Calculated properties

LaYBi2 (R-3m), -1% biaxial strain in the (10-10) plane
functional: r²SCAN+SOC
density of states N(E) averaged over approximately EF ± 0.2 eV: 0.153 states/eV per atom
Fermi velocity averaged over the Fermi surface: 6.175 10⁵ m/s
E_strained − E_unstrained: 2.020 meV atom⁻¹
average in-plane stress (tensile positive): -0.960 GPa

MgZn5 (R32)
functional: HISS
density of states N(E) averaged over approximately EF ± 0.2 eV: 0.157 states/eV per atom

V3Mo2 (R-3m), at a pressure of 12 GPa
functional: SCAN
density of states N(E) averaged over approximately EF ± 0.2 eV: 0.751 states/eV per atom

Ta3GaC (Cmcm)
functional: r²SCAN
density of states N(E) averaged over approximately EF ± 0.2 eV: 0.357 states/eV per atom